Calculated properties

* Ag2HgSiSe3Te (010) (space group Cm), 12.5 Å thin film: r²SCAN calculated band gap 1.10 eV
* cadmium zinc sulfide Cd5ZnS6 (space group Pm), neutral missing sulfur atom (VS) (site 4 of 6), relative to the pure elements, supercell of 24 atoms: r²SCAN ΔE_f 3.18 eV
* Pd-Au-In compound PdAu2In6 (space group Immm), (001) surface, 20.6 Å thin film: r²SCAN surface energy per unit area 0.74 J/m^2
* silver copper aluminum selenide AgCuAl2Se4 (space group Amm2): revTPSS volume per atom 23.0 Å3/atom